Simulation summary

Q: What does r2SCAN+SOC give for a Ca substitutional on Pt (Ca_Pt) in moncheite (PtTe2) (site fraction 1/18)?
A: The DOS near E_F (about ±0.4 eV) is 0.338 states/eV per atom.

Q: What does HSE06 give for the (110) surface of CdHg2Te3 (space group F222) (4.5 Å film)?
A: The work function φ is 4.5 eV.

Q: What does LDA give for P substituting for Te in GaBiTe2 (space group R-3m) (1 in 14)?
A: The calculated E_gap (HOMO-LUMO) is 0.000 eV.

Task: estimate the SevenNet-l3i5 (machine-learned potential) result for a neutral Mg-site vacancy (V_Mg) in Mg8SiGe3 (space group Pm-3m) (24-site supercell, all Δμ = 0 relative to the elemental phases).
Answer: E_f 0.9 eV

Q: What does PBEsol give for MnKCl3 (space group P21/m) (remark: not the ground state; without LO-TO splitting)?
A: The highest-frequency Γ mode without LO–TO splitting is 331 cm-1.

Q: What does PET-OMat-S (machine-learned potential) give for Al2CuPt2Ti (space group P2/m)?
A: The V/N is 15 Å3/atom.

Q: What does PBEsol give for the (100) surface of Hf2Rh2Au (space group P4/mbm) (7.4 Å film)?
A: The surface energy is 2.0 J m-2.

Task: estimate the PET-OMAD-S (machine-learned potential) result for a K substitutional on Ba (K_Ba) (13-fold site) in GaBa5Si2 (space group Fmmm) (site fraction 1/20).
Answer: substitution energy 0.9 eV